{"formula": "hexagonal Y6PdIn2", "sg": "#189", "case": "neutral B_i, cell size N_atoms = 27", "xc": "MS-B86bl", "electronic density of states near the Fermi level (within about 0.4 eV) [states/eV per atom]": 1.183}
{"formula": "tetragonal Ba2Au3AgGa4", "sg": "#115", "xc": "r2SCAN+SOC", "electronic density of states near the Fermi level (within about 0.4 eV) [states/eV per atom]": 0.508}
{"formula": "C15 TaV2", "case": "Pb_V, 1/16 substitution", "xc": "SG4", "electronic density of states near the Fermi level (within about 0.4 eV) [states/eV per atom]": 0.917}
{"formula": "V2Cr3", "sg": "I4/mmm", "case": "neutral V-on-Cr antisite (14-fold site), 25-atom cell", "xc": "AM05", "electronic density of states near the Fermi level (within about 0.4 eV) [states/eV per atom]": 0.870}
{"formula": "hexagonal Ba2Ag3In6", "sg": "#189", "xc": "WC", "electronic density of states near the Fermi level (within about 0.4 eV) [states/eV per atom]": 0.489}
{"formula": "tetragonal MnFeZrSi2", "sg": "#119", "xc": "DFT (LDA)", "electronic density of states near the Fermi level (within about 0.4 eV) [states/eV per atom]": 0.752, "spin polarization near the Fermi level [%]": -30.29, "highest spin moment of any atom [Bohr magnetons]": 2.129}
{"formula": "rhombohedral Mo3Ir2Cu3", "sg": "#155", "xc": "SOGGA", "electronic density of states near the Fermi level (within about 0.4 eV) [states/eV per atom]": 0.686}
{"formula": "rhombohedral Y8Ge3TeSe4", "sg": "#166", "case": "I_Se (site 1 of 2), 1/8 substitution", "xc": "mBEEF", "electronic density of states near the Fermi level (within about 0.4 eV) [states/eV per atom]": 0.281}
{"formula": "tetragonal Ru2Al3", "sg": "#139", "case": "Li_Ru, 1/18 substitution", "xc": "r2SCAN+SOC", "electronic density of states near the Fermi level (within about 0.4 eV) [states/eV per atom]": 0.274}
{"formula": "T′-lanthanum cuprate", "sg": "#139", "case": "Lu_La, 1/10 substitution", "xc": "DFT-HSE06", "electronic density of states near the Fermi level (within about 0.4 eV) [states/eV per atom]": 0.093}
{"formula": "tetragonal Mo5Ag2", "sg": "#139", "case": "neutral V_Ag, cell size N_atoms = 35", "xc": "r2SCAN+D3(BJ)+SOC", "electronic density of states near the Fermi level (within about 0.4 eV) [states/eV per atom]": 0.682}
{"formula": "cubic Sr2NiSbO6", "sg": "#225", "xc": "DFT-PBEsol", "electronic density of states near the Fermi level (within about 0.4 eV) [states/eV per atom]": 0.233, "VRH shear modulus G [GPa]": 95.35, "Young's modulus (Voigt–Reuss–Hill average) [GPa]": 239.3, "elastic stiffness constant C11 [GPa]": 302.2, "elastic stiffness constant C12 [GPa]": 93.31, "elastic stiffness constant C44 [GPa]": 89.73}
{"formula": "tetragonal YRh4NiGa2", "sg": "#123", "case": "neutral Ga_Y, cell size N_atoms = 32", "xc": "DFT-PBEsol", "electronic density of states near the Fermi level (within about 0.4 eV) [states/eV per atom]": 0.727, "spin polarization near the Fermi level [%]": -27.71, "total spin moment m_s of the cell [Bohr magnetons]": 5.18, "highest spin moment of any atom [Bohr magnetons]": 0.681}
{"formula": "tetragonal Ti3VMo4Pd4", "sg": "#107", "xc": "DFT-PBEsol", "electronic density of states near the Fermi level (within about 0.4 eV) [states/eV per atom]": 0.670, "VRH shear modulus G [GPa]": 83.45, "Young's modulus (Voigt–Reuss–Hill average) [GPa]": 220.7, "highest Γ-point phonon frequency of the simulation cell [cm-1]": 280.0, "formation energy referenced to the P4/nmm phases of VMoPd and TiMoPd [meV/atom]": -1.772, "ν (Hill average)": 0.322}
{"formula": "cubic WPt12", "sg": "#204", "xc": "r2SCAN+D3(BJ)", "electronic density of states near the Fermi level (within about 0.4 eV) [states/eV per atom]": 1.024}
{"formula": "tetragonal Nb5Se4", "sg": "#87", "case": "Si_Nb (7-fold site), 1/15 substitution", "xc": "DFT-HSE06", "electronic density of states near the Fermi level (within about 0.4 eV) [states/eV per atom]": 0.378}